## Sb2PAsS6 in Cm, No. 8
PBE+D3(BJ) results
CBM effective mass: 0.59 m_0

## Ba2SnZrO6 in P4/mmm, No. 123
r2SCAN meta-GGA results
CBM effective mass: 0.33 m_0

## CaVAsO6 in Cm, +1% biaxial strain in the (001) plane, other dimensions held
DFT-LDA results
remark: doubtful
CBM effective mass: 4.43 m_0

## Li3PS4 in I-42m, +2% uniaxial strain along [110]
RPBE+D3 results
remark: doubtful
CBM effective mass: 1.54 m_0